The reaction O-Ta(NMe2)2(OH)2* + H2O → O-Ta(NMe2)(OH)3* + HNMe2 (co-reactant's ligand exchange; following O-H* + Ta(NMe2)5 → O-Ta(NMe2)4* + HNMe2 and then O-Ta(NMe2)4* + H2O → O-Ta(NMe2)3(OH)* + HNMe2 and then O-Ta(NMe2)3(OH)* + H2O → O-Ta(NMe2)2(OH)2* + HNMe2; the grafted Ta is bonded to one O and one OH of the surface) on α-cristobalite SiO2(101) with 4.9 single silanols per nm² (1.63 nm² cell) was studied in transition-state theory on HSE06-D3(BJ)//r2SCAN+rVV10 with a ωB97M-V cluster correction (remark: r2SCAN+rVV10 missed its lab check on barriers; the products lie above the transition state), where its log10 of the rate constant of crossing the barrier in s⁻¹ (from the adsorbed state, 400 °C) equals 9.7.